r2SCAN+D4 predicts that NbTe$_5$ in Cmcm, orthorhombic has a shear modulus G of 9 GPa and an E-modulus of 23 GPa. r2SCAN+rVV10 gives HgTi$_6$N$_4$ in Cmcm, orthorhombic a shear modulus G of 122 GPa and an E-modulus of 309 GPa. r2SCAN+rVV10 predicts that MgIn2Se4 in R-3m has a shear modulus G of 16 GPa and an E-modulus of 41 GPa. r2SCAN+rVV10 gives LuNi$_4$B in P6/mmm, hexagonal a shear modulus G of 90 GPa and an E-modulus of 233 GPa. DFT (r2SCAN) predicts that AgS$_2$ in Pa$\bar{3}$, cubic has a shear modulus G of 21 GPa and an E-modulus of 57 GPa. r2SCAN+U predicts that Li4V5O10 in P1 has a shear modulus G of 69 GPa and an E-modulus of 171 GPa. r2SCAN+rVV10 predicts that In$_2$O(PO$_4$) in P$\bar{1}$, triclinic has a shear modulus G of 53 GPa and an E-modulus of 137 GPa. DFT (r2SCAN) predicts that RbAg4Cd8 in I4/mmm has a shear modulus G of 9 GPa and an E-modulus of 26 GPa. DFT (r2SCAN) predicts that YHf$_2$N$_3$ in C2/m, monoclinic has a shear modulus G of 170 GPa and an E-modulus of 414 GPa. DFT (r2SCAN) gives ZrFe$_2$P$_2$ in I4/mmm, tetragonal a shear modulus G of 133 GPa and an E-modulus of 328 GPa. DFT (r2SCAN) predicts that Y2Co3Ge5 in Ibam has a shear modulus G of 34 GPa and an E-modulus of 93 GPa. r2SCAN+rVV10 predicts that Hf$_2$CSe in P6$_3$/mmc, hexagonal has a shear modulus G of 124 GPa and an E-modulus of 300 GPa. DFT-PBEsol predicts that TiTa$_2$Se$_4$ in C2/m, monoclinic has a shear modulus G of 58 GPa and an E-modulus of 145 GPa. DFT (r2SCAN) predicts that Y$_5$Zn$_2$Bi in I4/mcm, tetragonal has a shear modulus G of 32 GPa and an E-modulus of 82 GPa. r2SCAN+U gives Cu$_{16}$MgCd$_7$O$_{32}$ in I$\bar{4}$, tetragonal a shear modulus G of 57 GPa and an E-modulus of 152 GPa. DFT (r2SCAN) predicts that CaMg$_2$Rh in Pnma, orthorhombic has a shear modulus G of 25 GPa and an E-modulus of 66 GPa. DFT (r2SCAN) gives BeGeN$_2$ in C222, orthorhombic a shear modulus G of 156 GPa and an E-modulus of 375 GPa. DFT (r2SCAN) gives Ti$_5$Ni$_2$Zn$_4$ in Pbam, orthorhombic a shear modulus G of 59 GPa and an E-modulus of 153 GPa. DFT (r2SCAN) gives Cs4TlBi3 in Pmm2 a shear modulus G of 4 GPa and an E-modulus of 12 GPa. DFT (r2SCAN) predicts that CaSiP$_2$ in P4$_1$2$_1$2, tetragonal has a shear modulus G of 38 GPa and an E-modulus of 95 GPa. DFT (r2SCAN) gives Zn$_2$TiO$_4$ in P4$_3$22, tetragonal a shear modulus G of 66 GPa and an E-modulus of 175 GPa. r2SCAN+rVV10 predicts that Mo$_3$Se$_4$ in R$\bar{3}$, rhombohedral has a shear modulus G of 20 GPa and an E-modulus of 53 GPa. DFT (r2SCAN) gives NbNi$_{31}$ in I4/mmm, tetragonal a shear modulus G of 102 GPa and an E-modulus of 264 GPa. DFT (r2SCAN) gives GdTh$_5$ in Cmmm, orthorhombic a shear modulus G of 35 GPa and an E-modulus of 85 GPa. r2SCAN+rVV10 gives Hf$_2$ZrIrN in Cmcm, orthorhombic a shear modulus G of 94 GPa and an E-modulus of 245 GPa. DFT (r2SCAN) gives HfTaSe in P4/nmm, tetragonal a shear modulus G of 41 GPa and an E-modulus of 100 GPa. DFT (r2SCAN) predicts that Y$_3$CuO$_6$ in P$\bar{1}$, triclinic has a shear modulus G of 68 GPa and an E-modulus of 178 GPa. DFT (r2SCAN) predicts that Sr$_{15}$BiGe$_{16}$O$_{48}$ in I4mm, tetragonal has a shear modulus G of 124 GPa and an E-modulus of 303 GPa. r2SCAN+rVV10 gives ZrGa2 in Cmmm a shear modulus G of 73 GPa and an E-modulus of 180 GPa. DFT (LDA) gives Lu$_2$Ge$_2$O$_7$ in C2/m, monoclinic a shear modulus G of 53 GPa and an E-modulus of 141 GPa. DFT (r2SCAN) gives Co$_6$Zn$_2$CN in P4/mmm, tetragonal a shear modulus G of 102 GPa and an E-modulus of 265 GPa. DFT (r2SCAN) gives Zr$_3$S in P4$_2$/n, tetragonal a shear modulus G of 60 GPa and an E-modulus of 156 GPa.